Q: What does HSE give for oxygen vacancy with 2 incorporated fluorine atoms near the interface of amorphous Al2O3 on amorphous InGaZnO4 (d_int = 5.1 Å (in a-Al2O3, from interface #2)) (remark: one site in one model; includes a wider rearrangement of the stack; a lower structure may be missing; not checked against measurements)?
A: The Eb (positive = bound) vs. 2 isolated interstitial F atoms 4.2 Å into a-Al2O3, EF at the VBM of a-InGaZnO4 is 0.80 eV, the E_bind (>0 if bound) with respect to 2 separate F_i at 4.2 Å inside a-Al2O3, EF at the a-InGaZnO4 mid-gap is 0.80 eV and the binding energy, positive = bound, referenced to 2 separate F interstitial atoms 4.2 Å into the amorphous Al2O3, at EF = EC(a-InGaZnO4) is 0.80 eV.